First-principles data

Q³ α-cristobalite SiO₂(101) surface (4.9 SiOH nm⁻²), band of the O-H stretch of weakly hydrogen-bonded OH bonded to Si (the higher in wavenumber of 2 such; one mode per cell) at the reacting site before the step O-H* + Ir(MeCp)(chd) → O-Ir(chd)* + MeCpH (chd = 1,3-cyclohexadiene), 1.6 nm² cell
functional: PBEsol
remark: such values missed their lab check in r2SCAN+rVV10
harmonic normal-mode frequency: 3589 1/cm